DFT results

Within HSE06@PBE, Zn$_2$SSe [P3m1, trigonal] is found to have a calculated E$_g$^dir of 2.482 eV.